Computed values

1. LiY₂FeO₆ (space group P2₁/c): PBE crystal density 5.17 g cm⁻³, decomposition energy ΔEd (compound minus competing phases) -38 meV/atom, cohesive energy 5.90 eV/atom
2. Cs2TlBi (space group Fm-3m): r²SCAN+rVV10 crystal density 6.29 g cm⁻³, decomposition energy ΔEd (compound minus competing phases) 228 meV/atom, cohesive energy 1.84 eV/atom
3. Y₂WO₆ (yttrium oxytungstate) (space group C2/c): PBE crystal density 6.41 g cm⁻³, decomposition energy ΔEd (compound minus competing phases) 23 meV/atom, cohesive energy 6.97 eV/atom; vs observed: Y2WO6 (P21/m): density = 6630 kg/m³
4. elpasolite K₂NaCrF₆: r²SCAN crystal density 3.18 g cm⁻³, decomposition energy ΔEd (compound minus competing phases) -43 meV/atom, cohesive energy 4.32 eV/atom
5. K₂SiSe₃ (space group C2/m): r²SCAN crystal density 3.05 g cm⁻³, cohesive energy 3.46 eV/atom
6. FeCl3·2H2O (space group C2/m): r²SCAN+rVV10 crystal density 2.50 g cm⁻³, decomposition energy ΔEd (compound minus competing phases) -3 meV/atom, cohesive energy 3.50 eV/atom
7. RuO(PO₄) (space group C2/c): PBE crystal density 4.01 g cm⁻³, decomposition energy ΔEd (compound minus competing phases) -56 meV/atom, cohesive energy 5.18 eV/atom
8. Sn2OF5 (space group C2/m): r²SCAN crystal density 5.05 g cm⁻³, decomposition energy ΔEd (compound minus competing phases) -17 meV/atom, cohesive energy 4.21 eV/atom
9. ScPtIn (space group P6̄2m): r²SCAN crystal density 10.12 g cm⁻³, decomposition energy ΔEd (compound minus competing phases) -31 meV/atom, cohesive energy 5.06 eV/atom, D(EF) 0.75 per eV per atom
10. Ti₄NbAl₃ (space group I4/mmm), no spin: r²SCAN crystal density 4.62 g cm⁻³, cohesive energy 4.86 eV/atom, D(EF) 0.40 per eV per atom
11. TaO(PO₄) (tantalum oxyphosphate) (space group P4/n): r²SCAN crystal density 5.84 g cm⁻³, decomposition energy ΔEd (compound minus competing phases) 20 meV/atom, cohesive energy 6.44 eV/atom
12. SrCo₂H₆ (space group P6₃/mcm): r²SCAN crystal density 4.29 g cm⁻³, decomposition energy ΔEd (compound minus competing phases) 9 meV/atom, cohesive energy 3.08 eV/atom, D(EF) 0.09 per eV per atom
13. TiMn₃P₂ (space group Pmn2₁): r²SCAN crystal density 5.97 g cm⁻³, cohesive energy 4.32 eV/atom, D(EF) 0.489 per eV per atom
14. RaBa₂Cl₆ (space group P3̄m1): r²SCAN+rVV10 crystal density 3.97 g cm⁻³, decomposition energy ΔEd (compound minus competing phases) 17 meV/atom, cohesive energy 4.55 eV/atom
15. LaEu₂Pd₄As₄ (space group Pmmm): r²SCAN crystal density 8.41 g cm⁻³, decomposition energy ΔEd (compound minus competing phases) 13 meV/atom, cohesive energy 4.38 eV/atom, D(EF) 0.44 per eV per atom
16. Sr₂NF (strontium nitride fluoride) (space group R3̄m): r²SCAN+rVV10 crystal density 4.67 g cm⁻³, decomposition energy ΔEd (compound minus competing phases) -67 meV/atom, cohesive energy 4.52 eV/atom